Calculated properties

| crystal | symmetry | case | method | mean atomic volume [Å3/atom] |
|---|---|---|---|---|
| trigonal ordered GaSe0.625S0.375 | P3m1, #156 | (0001) plane strained biaxially by -3% | MACE-MPA-0+D3(BJ) (machine-learned potential) | 22.6 |